Computed values

an extra F atom in amorphous WN, in one cell, at the most stable site, with nearby atoms W 2.05, W 2.10, N 2.38 Å away, without zero-point energy by r2SCAN (remark: not checked against measurements; a cell of the glass isn't fully settled; a learned potential made the glass) → solution energy per atom at the energetically most favourable site, relative to F2(g) -2.83 eV
additional O atom in a-W4N, most favorable site in a single supercell, 2.08, 2.09, 2.14 and 2.14 Å from nearby W atoms, zero-point energy not included by PBEsol on rescaled r2SCAN geometries (remark: not checked against measurements; the glass itself settled at a site, which makes this unsure; a most stable site has a host atom moved to another place, and a lower one may have been missed; a learned potential made the glass) → ΔE_sol per atom from triplet O2(g) at the lowest-energy site -3.08 eV
an extra F atom in amorphous Ti42Si8N50, in one cell, at the most stable site, with nearby atoms Ti 2.08, Ti 2.30, Ti 2.31, Ti 2.52 Å away, without zero-point energy by RPBE on rescaled r2SCAN geometries (remark: not checked against measurements; a learned potential made the glass) → solution energy per atom at the energetically most favourable site, relative to F2(g) -4.05 eV
additional Cl atom in a-Ta4N5, averaged over supercells, no ZPE correction by RPBE on rescaled r2SCAN geometries (remark: not checked against measurements; a most stable site has a host atom moved to another place, and a lower one may have been missed; the glass itself settled at a site, which makes this unsure; a learned potential made the glass) → solution energy per atom at the energetically most favourable site, relative to Cl2(g) -0.01 eV
an extra N atom in amorphous TaN, mean over cells, without zero-point energy by RPBE on rescaled r2SCAN geometries (remark: not checked against measurements; the glass itself settled at a site, which makes this unsure; a most stable site has a host atom moved to another place, and a lower one may have been missed; a learned potential made the glass) → solution energy per atom at the energetically most favourable site, relative to N2(g) -1.23 eV
additional Cl atom in a-MoN, averaged over supercells, no ZPE correction by PBEsol on rescaled r2SCAN geometries (remark: not checked against measurements; a site's energy may be too low, if the glass itself settled; a most stable site has a host atom moved to another place, and a lower one may have been missed; the glass itself settled at a site, which makes this unsure; a learned potential made the glass) → solution energy per atom at the energetically most favourable site, relative to Cl2(g) -1.03 eV
an extra H atom in amorphous W2N, mean over cells, without zero-point energy by PBEsol on rescaled r2SCAN geometries (remark: not checked against measurements; the glass itself settled at a site, which makes this unsure; a learned potential made the glass) → solution energy per atom at the energetically most favourable site, relative to H2(g) -0.49 eV
additional F atom in a-WSi2, one cell, most stable site, distances to neighboring Si atoms 1.64, 2.47 and 2.76 Å, without ZPE correction by RPBE on rescaled r2SCAN geometries (remark: not checked against measurements; a most stable site has a host atom moved to another place, and a lower one may have been missed; a learned potential made the glass) → solution energy per atom at the energetically most favourable site, relative to F2(g) -2.27 eV
additional N atom in a-Ru50Ta50, in one cell, at the most stable site, with nearby atoms Ta 2.09, Ta 2.12, Ta 2.13, Ta 2.15, Ru 2.16, Ru 2.40 Å away, without zero-point energy by RPBE on rescaled r2SCAN geometries (remark: not checked against measurements; a learned potential made the glass) → solution energy per atom at the energetically most favourable site, relative to N2(g) -1.34 eV
additional F atom in a-Ta36Si14N50, averaged over supercells, no ZPE correction by RPBE on rescaled r2SCAN geometries (remark: not checked against measurements; a cell of the glass isn't fully settled; a learned potential made the glass) → solution energy per atom at the energetically most favourable site, relative to F2(g) -3.35 eV
additional F atom in a-Mo2C, averaged over supercells, no ZPE correction by r2SCAN (remark: not checked against measurements; a most stable site has a host atom moved to another place, and a lower one may have been missed; a site's energy may be too low, if the glass itself settled; a learned potential made the glass) → solution energy per atom at the energetically most favourable site, relative to F2(g) -1.97 eV
an extra C atom in amorphous Ta4N5, in one cell, at the most stable site, with nearby atoms Ta 1.98, Ta 2.03, Ta 2.24, Ta 2.28, Ta 2.33 Å away, without zero-point energy by RPBE on rescaled r2SCAN geometries (remark: not checked against measurements; a learned potential made the glass) → solution energy at the most stable site (per atom, from diamond) -0.15 eV
additional Cl atom in a-Ti42Si8N50, averaged over supercells, no ZPE correction by RPBE on rescaled r2SCAN geometries (remark: not checked against measurements; a most stable site has a host atom moved to another place, and a lower one may have been missed; the glass itself settled at a site, which makes this unsure; a site's energy may be too low, if the glass itself settled; a learned potential made the glass) → solution energy per atom at the energetically most favourable site, relative to Cl2(g) -1.13 eV
additional H atom in a-WSi2, averaged over supercells, no ZPE correction by PBEsol on rescaled r2SCAN geometries (remark: not checked against measurements; a cell of the glass isn't fully settled; a learned potential made the glass) → solution energy per atom at the energetically most favourable site, relative to H2(g) -0.14 eV
additional H atom in a-Ta2N, averaged over supercells, no ZPE correction by RPBE on rescaled r2SCAN geometries (remark: not checked against measurements; a learned potential made the glass) → solution energy per atom at the energetically most favourable site, relative to H2(g) -0.40 eV
an extra F atom in amorphous TaN, mean over cells, without zero-point energy by r2SCAN (remark: not checked against measurements; a learned potential made the glass) → solution energy per atom at the energetically most favourable site, relative to F2(g) -4.07 eV
additional N atom in a-Ta4N5, in one cell, at the most stable site, with nearby atoms Ta 1.98, Ta 2.04, Ta 2.26, Ta 2.27, Ta 2.33 Å away, without zero-point energy by r2SCAN (remark: not checked against measurements; a learned potential made the glass) → solution energy per atom at the energetically most favourable site, relative to N2(g) -1.88 eV
additional Cl atom in a-Ti35Si22N43, in one cell, at the most stable site, with nearby atoms Si 2.29, Ti 2.65, Ti 2.82, Ti 2.87, Ti 3.01, Ti 3.35 Å away, without zero-point energy by RPBE on rescaled r2SCAN geometries (remark: not checked against measurements; a most stable site has a host atom moved to another place, and a lower one may have been missed; a learned potential made the glass) → solution energy per atom at the energetically most favourable site, relative to Cl2(g) -0.17 eV
additional O atom in a-Ru50Ta50, most favorable site in a single supercell, 2.04, 2.10, 2.11 and 2.13 Å from nearby Ta atoms, zero-point energy not included by RPBE on rescaled r2SCAN geometries (remark: not checked against measurements; a learned potential made the glass) → ΔE_sol per atom from triplet O2(g) at the lowest-energy site -2.83 eV
additional B atom in a-Ta2N, in one cell, at the most stable site, with nearby atoms Ta 2.18, Ta 2.21, Ta 2.29, Ta 2.33, Ta 2.40, Ta 2.62 Å away, without zero-point energy by PBEsol on rescaled r2SCAN geometries (remark: not checked against measurements; a learned potential made the glass) → solution energy at the most stable site (per atom, from α-rhombohedral B) -1.10 eV
additional H atom in a-Ti60Ni40, averaged over supercells, no ZPE correction by r2SCAN (remark: this method missed its lab check on diffusion barriers; a learned potential made the glass) → solution energy per atom at the energetically most favourable site, relative to H2(g) -0.79 eV
an extra O atom in amorphous Ta2N, in one cell, at the most stable site, with nearby atoms Ta 1.99, Ta 2.14, Ta 2.36 Å away, without zero-point energy by r2SCAN (remark: not checked against measurements; a most stable site has a host atom moved to another place, and a lower one may have been missed; a learned potential made the glass) → ΔE_sol per atom from triplet O2(g) at the lowest-energy site -4.06 eV
additional H atom in a-WN, one cell, most stable site, distances to neighboring N atoms 1.03, 2.33 and 2.40 Å, without ZPE correction by r2SCAN (remark: not checked against measurements; a learned potential made the glass) → solution energy per atom at the energetically most favourable site, relative to H2(g) -0.31 eV
an extra H atom in amorphous Pd80Si20, mean over cells, without zero-point energy by RPBE on rescaled r2SCAN geometries (remark: the same calculation in r2SCAN missed its lab check on diffusion barriers; a learned potential made the glass) → solution energy per atom at the energetically most favourable site, relative to H2(g) 0.01 eV
an extra O atom in amorphous W2N, mean over cells, without zero-point energy by RPBE on rescaled r2SCAN geometries (remark: not checked against measurements; a cell of the glass isn't fully settled; a learned potential made the glass) → ΔE_sol per atom from triplet O2(g) at the lowest-energy site -2.42 eV
an extra H atom in amorphous Pd78Cu6Si16, in one cell, at the most stable site, with nearby atoms Pd 1.81, Pd 1.81, Pd 1.87, Pd 1.87 Å away, without zero-point energy by PBEsol on rescaled r2SCAN geometries (remark: the same calculation in r2SCAN missed its lab check on diffusion barriers; a learned potential made the glass) → solution energy per atom at the energetically most favourable site, relative to H2(g) -0.41 eV
additional O atom in a-Ta50C25N25, one cell, most stable site, distances to neighboring Ta atoms 1.98, 1.99 and 2.17 Å, without ZPE correction by PBEsol on rescaled r2SCAN geometries (remark: not checked against measurements; a learned potential made the glass) → ΔE_sol per atom from triplet O2(g) at the lowest-energy site -4.02 eV
additional O atom in a-TaC, one cell, most stable site, distances to neighboring Ta atoms 1.98, 2.12 and 2.25 Å, without ZPE correction by RPBE on rescaled r2SCAN geometries (remark: not checked against measurements; the glass itself settled at a site, which makes this unsure; a most stable site has a host atom moved to another place, and a lower one may have been missed; a learned potential made the glass) → ΔE_sol per atom from triplet O2(g) at the lowest-energy site -3.63 eV
additional Cl atom in a-Ti37Al27C36, in one cell, at the most stable site, with nearby atoms Al 2.34, Ti 2.58, Al 2.62, Al 2.69 Å away, without zero-point energy by RPBE on rescaled r2SCAN geometries (remark: not checked against measurements; a site's energy may be too low, if the glass itself settled; a most stable site has a host atom moved to another place, and a lower one may have been missed; a learned potential made the glass) → solution energy per atom at the energetically most favourable site, relative to Cl2(g) 0.01 eV
additional Cl atom in a-WN, in one cell, at the most stable site, with nearby atoms W 2.43, W 2.58, N 2.79 Å away, without zero-point energy by r2SCAN (remark: not checked against measurements; a most stable site has a host atom moved to another place, and a lower one may have been missed; a learned potential made the glass) → solution energy per atom at the energetically most favourable site, relative to Cl2(g) -0.49 eV
additional H atom in a-Ti35Si22N43, one cell, most stable site, distances to neighboring Ti atoms 1.84, 1.84 and 1.93 Å, without ZPE correction by r2SCAN (remark: not checked against measurements; a learned potential made the glass) → solution energy per atom at the energetically most favourable site, relative to H2(g) -0.25 eV
additional F atom in a-Ti37Al27C36, one cell, most stable site, distances to neighboring Al atoms 1.77, 1.81 and 2.56 Å, without ZPE correction by PBEsol on rescaled r2SCAN geometries (remark: not checked against measurements; a learned potential made the glass) → solution energy per atom at the energetically most favourable site, relative to F2(g) -3.92 eV